| formula | space group | system | functional | remark | result |
|---|---|---|---|---|---|
| D022 vanadium trialuminide | - | aluminum-site lead (Pb_Al) (site 1 of 2), 1 of 27 replaced | r2SCAN+SOC | - | substitution energy E_sub 2.6 eV |
| TaTi3Si2Ge2 | No. 25 | - | vdW-DF-cx | - | D(E) averaged from about 0.4 eV below to about 0.4 eV above EF 0.572 states/eV per atom |
| BaAg10Zn2 | P-1 | neutral Zn vacancy, 26-atom cell, from the pure elements | PET-OMat-S (machine-learned potential) | - | formation energy E_f 0.9 eV |
| Ti3Ir2CuGaAl2 | No. 38 | - | r2SCAN | - | volume 15 A^3/atom |
| MgVF6 | R-3 | - | SOGGA | doubtful: the cells may differ in a second way, such as a distortion that only some of them made, so their differences needn't come from the stated change | D(E) averaged from about 0.4 eV below to about 0.4 eV above EF 0.510 states/eV per atom |
| Pd4Au3Sn2 | No. 12 | (010)-oriented surface, t_film = 6.2 Å | HISS | - | calculated band gap 0.0 eV |
| RbNaCuP | P21/m | - | r2SCANh | - | calculated band gap 1.6 eV |
| Cu2O | Pn-3m | Ge substituting for Cu, 6.25% Ge | r2SCAN | doubtful: the moment doesn't fit the electron count, so bands are partly filled on this k-mesh | net spin magnetic moment per cell 0.852 μB; maximum spin magnetic moment on a single atom 0.112 μB |
| L12 FePt3 | No. 221 | - | PBEsol+DMFT | not the ground state | largest long-lived d-shell local moment in the paramagnetic state 2.892 μB; maximum short-time (τ = 0) d-shell moment 3.038 μB |
| K4CdBr6 | No. 167 | neutral bromine vacancy defect (Vac_Br), 44-atom simulation cell | r2SCAN+D3(BJ)-ATM | - | net spin magnetic moment per cell 1 μB; maximum spin magnetic moment on a single atom 0.322 μB |
| ScPd7Ge2 | - | (100) thin film, ca. 8 Å thick, in the ordered crystal's own setting | BEEF-vdW | - | work function φ 4.7 eV |
| Pt5Se8Te2 | No. 164 | neutral platinum vacancy defect (Vac_Pt) (site 2 of 3), 45-atom cell, chemical potentials of the pure elements | r2SCAN+D3(BJ)+SOC | doubtful: it includes the strain energy of another functional's geometry | formation energy E_f 2.1 eV |
| HfTaNbN3 | No. 156 | - | SOGGA | - | D(E) averaged from about 0.4 eV below to about 0.4 eV above EF 0.273 states/eV per atom |
| Hf2Ti7MnNb2N12 | No. 8 | close dopant pair | r2SCAN+rVV10 | doubtful: it includes the strain energy of another functional's geometry | binding energy Eb of the defect pair (negative for attraction) 0.188 eV |
| HfZr2CrN4 | No. 119 | neutral hafnium vacancy defect (Vac_Hf), 32-atom simulation cell | r2SCAN | - | D(E) averaged from about 0.4 eV below to about 0.4 eV above EF 0.302 states/eV per atom; near-EF spin polarization 24.32 %; maximum spin magnetic moment on a single atom 2.878 μB |
| Sn2Ge2SeTe3 | No. 160 | germanium-site bismuth (Bi_Ge) (next to 3 Se and 3 Te), 1 of 8 replaced | PBEsol | - | unit cell dimension a 4.269 Å; lattice parameter c 42.42 Å; average distance from the impurity site to the 6 nearest atoms 3.050 Å; relative change in mean atomic volume 1.364 % |
| Ti2GaC MAX phase | P63/mmc | Tl substituting for Ga, 1 in 8 | r2SCAN+SOC | - | substitution energy E_sub 0.7 eV |
| HfMoPt4Si6 | No. 6 | neutral silicon vacancy defect (Vac_Si) (next to 2 Hf, 4 Pt and 2 Si), 24-atom simulation cell | r2SCAN | - | D(E) averaged from about 0.4 eV below to about 0.4 eV above EF 0.276 states/eV per atom |
| CaLa6Te8 | I4/mmm | neutral La vacancy, 30-atom cell | PBEsol | doubtful | D(E) averaged from about 0.4 eV below to about 0.4 eV above EF 0.324 states/eV per atom |
| Sc6IrSb2 | No. 189 | (10-10)-oriented surface, t_film = 6.6 Å | HSE12 | - | calculated band gap 0.0 eV |
| Sc2Hf2Ir3 | No. 166 | - | HSE06 | - | D(E) averaged from about 0.4 eV below to about 0.4 eV above EF 0.278 states/eV per atom |
| titanite-type CaGe2O5 | No. 15 | germanium-site nickel (Ni_Ge) (6-fold site), 1 of 8 replaced | HSE06 | - | calculated widest gap in the density of states around EF 2.437 eV; calculated energy gap between occupied and unoccupied states 2.437 eV |
| GaAlSe3 | - | Sn substituting for Ga in a sheet, 1 in 6 | r2SCAN | - | net spin magnetic moment per cell 1 μB; maximum spin magnetic moment on a single atom 0.176 μB |
| SrCa2Ir | No. 63 | neutral iridium vacancy defect (Vac_Ir), 24-atom simulation cell | r2SCAN | - | average nearest-neighbor outward relaxation at the defect site 0.111 Å; largest displacement magnitude among host-lattice atoms 0.167 Å |